| Crystal | Case | Method | Remark | C_Q (e²qQ/h) of ¹⁷O [MHz] |
|---|---|---|---|---|
| low-density amorphous structure of InGaZnO4 at 4.75 grams per cubic centimetre | O atom (bonded to 2 In, 1 Ga and 1 Zn; 3.04 Å from the defect) at interstitial H (charge -1; as H on metal; nearest metals Ga at 1.7 Å, In at 2.0 Å, In at 2.4 Å, In at 3.2 Å and Ga at 3.4 Å) | LAK on r2SCAN geometries | such values missed their lab check; a learned potential made the glass; usually not the lowest form at this charge; the sign means little, as η is near 1 | -2.61 |